{"compound": "Rh3S8", "space_group": "#148", "method": "r²SCAN", "calculated density [g/cm3]": 5.11, "formation energy ΔE_cp relative to the most competing phases [meV atom⁻¹]": -27, "cohesive energy (E_coh) [eV per atom]": 4.12, "density of states at the Fermi level [per eV per atom]": 0.41}
{"compound": "BaAgTeF", "space_group": "R-3m", "system": "interstitial H", "method": "a hydrogen-like model (on r²SCAN+rVV10's band mass)", "remark": "a hydrogen-like estimate", "trap depth of the deepest defect level, relative to the nearest band edge [eV]": 0.12, "acceptor ionisation energy (E_A − E_V) [eV]": 0.12}
{"compound": "AlSiTe", "space_group": "R-3m", "system": "temperature: 300, carriers: electrons, doping: 19", "method": "r²SCAN", "AMSET peak σS² along the most favourable axis divided by σS² along the least favourable axis at equal n-type doping and 300 K": 2.3, "ZT at optimal n-type doping (T = 300 K, assumed κ_L)": 0.93, "deformation potential Ξ of the conduction band [eV]": 2.6, "electronic relative permittivity ε_el provided to AMSET": 8.1}
{"compound": "Ce2ThO6", "space_group": "#71", "method": "r²SCAN", "calculated smallest direct band-gap energy E_g,dir [eV]": 2.20}
{"compound": "Ca7PbNb8F48", "space_group": "#160", "method": "HSE06", "calculated electronic band gap [eV]": 2.26}
{"compound": "PbZnH6F12", "space_group": "R-3", "method": "r²SCAN+rVV10", "total magnetic moment per atom [μB per atom]": 0.00}
{"compound": "(010)-oriented Nb2S surface", "space_group": "#63", "method": "r²SCAN+D4", "surface energy [J/m²]": 1.83}
{"compound": "Ca2Cu6P5", "space_group": "#139", "method": "r²SCAN", "ΔE_f [eV per atom]": -0.55}
{"compound": "LiMg2GaTe4", "space_group": "#7", "method": "r²SCAN+rVV10", "average volume per atom [Å³/atom]": 31.4}
{"compound": "Ba12Sr4Ca7BeMo8O48", "space_group": "Cm", "system": "temperature: 300", "method": "self-consistent phonons (a learned potential corrected by r²SCAN, on DFT's structure as the potential relaxed it when warm)", "onset temperature of phonon stability (SCPH, ML potential corrected to r²SCAN) [K]": 1080, "lattice anharmonicity σ at room temperature (SCPH with an r²SCAN-corrected force field, zero-point effects omitted)": 0.27}
{"compound": "(0001)-oriented CdTi9S16 surface", "space_group": "#164", "method": "r²SCAN", "electron work function [eV]": 4.89}
{"compound": "Cu4ScSe4", "space_group": "#164", "method": "r²SCAN", "total magnetic moment per atom [μB per atom]": 0.00}
{"compound": "La2NiN", "space_group": "#63", "method": "r²SCAN", "bulk elastic modulus [GPa]": 82}
{"compound": "(010)-oriented HgIn14Ge6S28 surface", "space_group": "#2", "method": "r²SCAN", "surface energy [J/m²]": 0.29}
{"compound": "(131)-oriented Nb6O surface", "space_group": "#12", "method": "r²SCAN", "electron work function [eV]": 4.15}
{"compound": "CsKPbSnBr2Cl4", "space_group": "P-1", "method": "r²SCAN+rVV10", "average volume per atom [Å³/atom]": 33.8}